Computed values

At the PBE0-D3(BJ) level, gaseous GaBr3(C2H4) shows a Ga-Br distance (centre to ligand) of 2.282 Å, a Ga-C distance (centre to ligand) of 2.601 Å, an intrinsic atomic orbital charge on the central Ga of 0.59 e and a Bader charge on the central Ga of 1.41 e.

At the ωB97X-D3(BJ) level, gaseous GaBr⁺ (doublet, cation of: gallium monobromide) shows a Ga-Br distance of 2.234 Å.